r2SCAN+rVV10 run on cubic thallous iodide finished: indirect exciton binding energy including ionic screening = 0.0143 eV, phonon-screened binding energy E_b of the lowest-energy exciton = 0.0143 eV, lowest-exciton radius r_exc including lattice polarization = 20.7 angstrom, phonon energy ħω below which 90% of the lattice screening arises = 11 meV, relative reduction in the lowest exciton's binding energy due to phonon screening = 78 %, binding energy of the direct exciton normalized to the energy of the highest-lying polar phonon modes = 0.52
r2SCAN+rVV10 run on cubic perovskite BZO finished: indirect exciton binding energy including ionic screening = 0.0123 eV, phonon-screened binding energy E_b of the lowest-energy exciton = 0.0123 eV, lowest-exciton radius r_exc including lattice polarization = 10.2 angstrom, relative reduction in the lowest exciton's binding energy due to phonon screening = 95 %, phonon energy ħω below which 90% of the lattice screening arises = 87 meV